With HSE06, we obtain for Hf2CCd (R3m) (using the Hf2CSn cell parameters) a theoretical band gap of 0.00 eV.
Calculations on Sn3HfS4Se4 (P3m1) with r²SCAN+D3(BJ) (remark: doubtful) yield a hole mass (harmonic mean over directions) of 0.568 m_e.
Calculations on Al5CoZr (P4/mmm) with MACE-MPA-0 (machine-learned potential) yield an energy of formation of -0.52 eV per atom.
With GGA-PBEsol, we obtain for Cd2BrCl5 (C2) (remark: doubtful) a hole mass (harmonic mean over directions) of 3.542 m_e.
With BEEF-vdW, we obtain for stannite Cu2CdSnS4 (I-42m) (+3.6% uniaxial strain along [100]) an energy relative to the unstrained cell of 3.358 meV/atom and a uniaxial stress, positive in tension of 1.427 GPa.
With GGA-PBEsol, we obtain for Sc2Co2MnCuGe4 (C222) a volume of 14.8 Å³ per atom.
Calculations on InGaS2Se (Cmc21) with HSE06+D3(BJ) yield a mean electron mass of 0.20 electron masses.
Calculations on AuPtW (I4mm) with MACE-MPA-0 (machine-learned potential) yield a volume of 16.2 Å³ per atom.
With GFN1-xTB (tight binding), we obtain for Al2In2P3As (R3m) (+3% isotropic strain within the (0001) plane) an energy relative to the unstrained cell of 14.71 meV/atom and a mean in-plane stress, positive in tension of 3.173 GPa.
With r²SCAN+D3(BJ), we obtain for PF3 (Ama2) (at 0.5 GPa) (remark: without LO-TO splitting) a top optical phonon of 844 cm⁻¹.
Calculations on La3As2S (Immm) with vdW-DF3-opt1 yield a volume of 27.5 Å³ per atom.
With HISS, we obtain for HfSe (P63/mmc) a density of states within about 0.2 eV of the Fermi level of 0.251 states/eV per atom and a mean Fermi velocity of 5.181 10⁵ m/s.